monoclinic ZnGeAsP (Cc, monoclinic)
functional: DFT (r2SCAN)
phonon cut-off frequency ν_max: 385 1/cm
highest Γ-point LO phonon wavenumber: 385 1/cm
mean phonon frequency: 210 1/cm
ΘD from the first moment of the phonon DOS: 404 K
largest phonon band gap: 46 1/cm
vibrational zero-point energy: 39.1 meV per atom

monoclinic Ti3O3N2 (Cm, monoclinic), temperature: 300 K
functional: DFT (r2SCAN)
frequency at 50% cumulative lattice thermal conductivity: 77 1/cm
frequency at 90% cumulative lattice thermal conductivity: 226 1/cm